bare Ge(100), with buckled dimers (p(2×2)), Cl atom (bonded to Ge of the surface; one of 2 alike) of reacted Cl2 (split into 2 × Cl (on Ge)), coverage 0.78 per nm² by r²SCAN+rVV10 (remark: other products may be lower) → length of the Cl-Ge bond to the substrate 2.18 angstrom, vertical distance above the highest heavy atom of the adsorbate-free surface 1.6 angstrom